Computed values

| Compound | Method | Remark | Substitution energy (Sn taken from solid α-Sn, Ir returned to solid Ir) [eV] | Segregation energy (from the like site 4.4 Å deep, negative if this site is favored) [eV] |
|---|---|---|---|---|
| one Sn atom filling a monovacancy 2.2 Å beneath the Ir(111) surface | r2SCAN+rVV10 on rescaled rev-vdW-DF2 geometries | the same calculation in rev-vdW-DF2 missed its lab check on pure metals | 0.30 | -0.33 |